DFT results

According to r²SCAN, Ag₂Nb₄O₁₁ (#9) has a shear modulus of 38 GPa and a Young's modulus of 106 GPa.
According to r²SCAN, Cs₂ZnOs(CN)₆ (#225) has a shear modulus of 10 GPa and a Young's modulus of 29 GPa.
According to r2SCAN+U, ZnW₂O₆ (#31) has a shear modulus of 74 GPa and a Young's modulus of 191 GPa.
At the PBEsol level, ZnGaAsS (#160) shows a shear modulus of 39 GPa and a Young's modulus of 99 GPa.